Within revTPSS, K2Ag2ThS4 in C2/m is found to have a calculated band gap of 1.61 eV.
Ir5Pt in Cmmm, no. 65 was studied in HSE12s, where its calculated band gap equals 0.00 eV.
Pd2LiCd5 in Cmmm, no. 65 was studied in r²SCAN+SOC, where its calculated band gap equals 0.00 eV.
Nb3Ru2Mo4 in P-3m1, no. 164 was studied in HSE12, where its calculated band gap equals 0.00 eV.
Experiment gives unstrained AlN (zinc blende, F-43m) a band gap of 5.34 eV (indirect). Within r²SCAN, 3C-AlN (uniaxially strained by +4.5% along [001], zero transverse strain) is found to have a calculated band gap of 3.76 eV.
Within HSE06, alpha-PbBiVO5 (uniaxially strained by -1.5% along [001], zero transverse strain) is found to have a calculated band gap of 3.95 eV.
SnPbGe4 in Imm2, no. 44 was studied in PBEsol, where its calculated band gap equals 0.00 eV.
Within HSE06, RbAsCl3F in P1, no. 1 (biaxially strained by -1.5% in the (001) plane) is found to have a calculated band gap of 4.68 eV.
Within HSE12+SOC, LaNiZnSi in R3m, no. 160 (fixed LaNiZnAl cell) is found to have a calculated band gap of 0.00 eV.
GaTeH in P1, no. 1 was studied in PBEsol+D3(BJ) (remark: doubtful: it relaxed to a cell whose proportions differ from the given one's by over 8%), where its calculated band gap equals 0.98 eV.
Within rSCAN, CSi3 in P-6m2, no. 187 (biaxially strained by +0.75% in the (0001) plane) is found to have a calculated band gap of 0.00 eV.
Within r²SCAN, WNb2CN2 in Amm2, no. 38 is found to have a calculated band gap of 0.00 eV.
Within r²SCAN+SOC, Cs2K2Cd4AsP3 in Cm, no. 8 (at a pressure of 1 GPa) is found to have a calculated band gap of 0.57 eV.
KY2NbO6 in C2/m, no. 12 was studied in HSE06, where its calculated band gap equals 5.35 eV.
Within HSE06, Al3NAs2 in I-4m2, no. 119 is found to have a calculated band gap of 0.99 eV.
CdRhF6 in R-3 (on the lattice of HgRhF6) was studied in HSE06, where its calculated band gap equals 2.21 eV.